Calculated properties

Task: estimate the r2SCAN result for tetragonal AcGaN₂ (P4/nmm).
Answer: theoretical direct gap E_g^dir 1.12 eV

Task: estimate the r2SCAN result for orthorhombic YbCoGe₂(001) (Cmcm) (without spin polarization).
Answer: specific surface energy 1.19 J/m2

Task: estimate the r²SCAN+rVV10 result for tetragonal Ag₅Bi₄Se₄S₅ (I4/mmm).
Answer: D_calc 7.55 g/cm³, cohesive energy 3.17 eV/atom and N(E_F) 0.27 per eV per atom

Task: estimate the r²SCAN+rVV10 result for monoclinic BiInS₃ (P2₁/m).
Answer: atomic volume 24.8 Å3/atom

Task: estimate the r²SCAN+rVV10 result for two-layer pseudowollastonite (calcium metasilicate).
Answer: enthalpy of formation -3.30 eV/atom
As measured, CaSiO3 (C2/c) has a formation enthalpy of -389.2 kcal/mol, or -3.375 eV/atom (pseudowollastonite, 298 K).

Q: What does r²SCAN+rVV10 give for tetragonal PbS₃ (P4̄2₁m)?
A: The enthalpy of formation is -0.25 eV/atom.

Q: What does r2SCAN give for In12Ga4BiP15 (I-43m)?
A: The total magnetic moment per atom is 0.00 μ_B/atom.

Q: What does r²SCAN+U+rVV10 give for NaCo3O6 (C2/m)?
A: The modulus of elasticity in shear is 45 GPa and the Young's modulus E is 114 GPa.